LaYO3 [P3m1], 3 + 3 superlattice | GGA-PBE (remark: doubtful) | harmonic mean of the directional hole effective masses 3.404 m₀
ordered Mg0.25Cd0.75S [#215] | GLLB-SC | harmonic mean of the directional hole effective masses 0.519 m₀
AuNaO [#67] | AM05 (remark: doubtful) | harmonic mean of the directional hole effective masses 1.574 m₀
ordered K0.5Na0.5HO [#6] | RPBE (remark: doubtful) | harmonic mean of the directional hole effective masses 2.323 m₀
In2GaAlAs2P2 [Pmm2], 1 + 1 superlattice | LDA | harmonic mean of the directional hole effective masses 0.131 m₀
SnCsClIBr [#47], 1 + 1 superlattice | AM05 | harmonic mean of the directional hole effective masses 0.388 m₀
ordered KCl0.5I0.25Br0.25 [#13], 2 + 2 superlattice | LDA (remark: doubtful) | harmonic mean of the directional hole effective masses 1.661 m₀
ordered Mo0.5W0.5O3 [#166], 2 + 2 superlattice | LAK (remark: doubtful) | harmonic mean of the directional hole effective masses 1.690 m₀
SnGeSi2O8 [Pm], 2 + 2 superlattice | r²SCAN | harmonic mean of the directional hole effective masses 1.426 m₀
HfGeSi2O8 [#25], 2 + 2 superlattice | GGA-PBE | harmonic mean of the directional hole effective masses 1.599 m₀